Crystal & Space group & Case & Theory & Remark & Result \\
\hline
beta-trisilicon tetranitride & - & B at the Si position paired with a Si antisite on the N site, at the N site with 3 Si neighbors (average distance 1.73 Å), spin moment 1 μB in the -1 charge state and 0 μB in the -2 charge state, with the -2 charge state in a metastable structure & HSE06 & one charge is never the lowest (negative U); the same atoms are lower as another defect; such values missed their lab check & reorganization energy in charge state -1, from the optimized geometry of charge state -2 0.72 eV; Huang-Rhys parameter for charge state -1, from the relaxed geometry of charge state -2 9.5; 1D effective phonon energy ħΩ, charge -1, -1/-2 CCD 65 meV; reorganization energy in charge state -2, from the optimized geometry of charge state -1 0.72 eV; Huang-Rhys parameter for charge state -2, from the relaxed geometry of charge state -1 9.4; 1D effective phonon energy ħΩ, charge -2, -1/-2 CCD 65 meV \\
hafnium(IV) oxide (HfO$_{2}$) & Pca2$_{1}$ & Si at the Hf position, total spin moment of 1 μB in the -1 charge state and 0 μB in the -2 charge state & HISS & such values missed their lab check & reorganization energy in charge state -1, from the optimized geometry of charge state -2 1.51 eV; Huang-Rhys parameter for charge state -1, from the relaxed geometry of charge state -2 33; 1D effective phonon energy ħΩ, charge -1, -1/-2 CCD 42 meV; reorganization energy in charge state -2, from the optimized geometry of charge state -1 1.27 eV; Huang-Rhys parameter for charge state -2, from the relaxed geometry of charge state -1 29; 1D effective phonon energy ħΩ, charge -2, -1/-2 CCD 38 meV \\
diamond cubic Si & Fd-3m & C on Si's site next to interstitial Cl, net spin 1 μB at charge 0 and 0 μB at charge -1, in a metastable form at charge 0 & DD-r2SCAN & it has rearranged away from the named sites; such values missed their lab check & reorganization energy in charge state 0, from the optimized geometry of charge state -1 0.20 eV; Huang-Rhys parameter for charge state 0, from the relaxed geometry of charge state -1 13; 1D effective phonon energy ħΩ, charge 0, 0/-1 CCD 16 meV; reorganization energy in charge state -1, from the optimized geometry of charge state 0 0.24 eV; Huang-Rhys parameter for charge state -1, from the relaxed geometry of charge state 0 13; 1D effective phonon energy ħΩ, charge -1, 0/-1 CCD 18 meV \\
corundum (aluminum(III) oxide) & - & interstitial Ta atom, net spin moment: 1 μB for charge 0, 2 μB for charge -1, metastable defect configuration for charge 0 & r²SCAN & one charge is never the lowest (negative U); the spin is unsure; from an extrapolated curve; such values missed their lab check & reorganization energy in charge state -1, from the optimized geometry of charge state 0 2.30 eV \\
wurtzite GaN & P63mc & F on N's site next to Sc on Ga's site, net spin 1 μB at charge +1 and 0 μB at charge 0 & HSE06 & one charge is never the lowest (negative U); it has rearranged away from the named sites; such values missed their lab check & reorganization energy in charge state +1, from the optimized geometry of charge state 0 1.29 eV; Huang-Rhys parameter for charge state +1, from the relaxed geometry of charge state 0 54; 1D effective phonon energy ħΩ, charge +1, +1/0 CCD 22 meV; reorganization energy in charge state 0, from the optimized geometry of charge state +1 0.95 eV; Huang-Rhys parameter for charge state 0, from the relaxed geometry of charge state +1 39; 1D effective phonon energy ħΩ, charge 0, +1/0 CCD 22 meV \\
hexagonal lanthanum sesquioxide & P$\bar{3}$m1 & O self-interstitial, total spin moment of 1 μB in the +1 charge state and 0 μB in the 0 charge state & HISS & one charge is never the lowest (negative U); such values missed their lab check & reorganization energy in charge state +1, from the optimized geometry of charge state 0 1.23 eV; Huang-Rhys parameter for charge state +1, from the relaxed geometry of charge state 0 41; 1D effective phonon energy ħΩ, charge +1, +1/0 CCD 25 meV; reorganization energy in charge state 0, from the optimized geometry of charge state +1 1.42 eV; Huang-Rhys parameter for charge state 0, from the relaxed geometry of charge state +1 45; 1D effective phonon energy ħΩ, charge 0, +1/0 CCD 28 meV \\
β-gallium sesquioxide & C2/m & F at the O position paired with a Ga vacancy defect, Ga site with 4 O neighbours at a mean 1.84 Å and O site with 3 Ga neighbours at a mean 1.91 Å, magnetic moment 3 μ_B at q = +1 and 2 μ_B at q = 0, metastable configuration at q = +1 & r²SCAN & one charge would lose its carrier to a band; from an extrapolated curve; such values missed their lab check & reorganization energy in charge state +1, from the optimized geometry of charge state 0 0.54 eV; Huang-Rhys parameter for charge state +1, from the relaxed geometry of charge state 0 14 \\
quartz-type germanium(IV) oxide & - & S at the O position, net spin moment: 0 μB for charge +2, 1 μB for charge +1, metastable defect configuration for charge +2 & HISS & the same atoms are lower as another defect; a lower electronic state was found; such values missed their lab check & reorganization energy in charge state +2, from the optimized geometry of charge state +1 2.97 eV; reorganization energy in charge state +1, from the optimized geometry of charge state +2 3.52 eV \\
diamond (carbon) & - & substitutional Cl impurity, total spin moment of 2 μB in the -1 charge state and 1 μB in the -2 charge state & HISS & such values missed their lab check & reorganization energy in charge state -1, from the optimized geometry of charge state -2 0.20 eV; Huang-Rhys parameter for charge state -1, from the relaxed geometry of charge state -2 2.7; 1D effective phonon energy ħΩ, charge -1, -1/-2 CCD 74 meV; reorganization energy in charge state -2, from the optimized geometry of charge state -1 0.23 eV; Huang-Rhys parameter for charge state -2, from the relaxed geometry of charge state -1 2.9; 1D effective phonon energy ħΩ, charge -2, -1/-2 CCD 78 meV \\
4H-carborundum & - & As at the Si position paired with a Si vacancy defect, hexagonal and quasi-cubic Si sites, net spin 1 μB at charge -2 and 0 μB at charge -3, metastable configuration at charge -2 & r²SCAN & such values missed their lab check & reorganization energy in charge state -2, from the optimized geometry of charge state -3 0.27 eV; Huang-Rhys parameter for charge state -2, from the relaxed geometry of charge state -3 3.6; 1D effective phonon energy ħΩ, charge -2, -2/-3 CCD 64 meV; reorganization energy in charge state -3, from the optimized geometry of charge state -2 0.35 eV; Huang-Rhys parameter for charge state -3, from the relaxed geometry of charge state -2 4.4; 1D effective phonon energy ħΩ, charge -3, -2/-3 CCD 72 meV \\
hafnium zirconate (HfZrO$_{4}$) & Pc & C at the O position paired with an interstitial H atom, O position, neighbour shell 2 Hf + 1 Zr averaging 2.11 Å, spin moment 1 μB at q = 0, 0 μB at q = -1, metastable at q = -1 & HSE06 & one charge is never the lowest (negative U); such values missed their lab check & reorganization energy in charge state 0, from the optimized geometry of charge state -1 1.11 eV; Huang-Rhys parameter for charge state 0, from the relaxed geometry of charge state -1 27; 1D effective phonon energy ħΩ, charge 0, 0/-1 CCD 34 meV; reorganization energy in charge state -1, from the optimized geometry of charge state 0 1.14 eV; Huang-Rhys parameter for charge state -1, from the relaxed geometry of charge state 0 29; 1D effective phonon energy ħΩ, charge -1, 0/-1 CCD 34 meV \\
zinc-blende SiGe & F-43m & Ag on Si's site, an ordered alloy, net spin 1 μB at charge 0 and 2 μB at charge -1 & r²SCAN & the spin is unsure; such values missed their lab check & reorganization energy in charge state 0, from the optimized geometry of charge state -1 0.04 eV; Huang-Rhys parameter for charge state 0, from the relaxed geometry of charge state -1 3.6; 1D effective phonon energy ħΩ, charge 0, 0/-1 CCD 11 meV; reorganization energy in charge state -1, from the optimized geometry of charge state 0 0.06 eV; Huang-Rhys parameter for charge state -1, from the relaxed geometry of charge state 0 7.3; 1D effective phonon energy ħΩ, charge -1, 0/-1 CCD 8 meV \\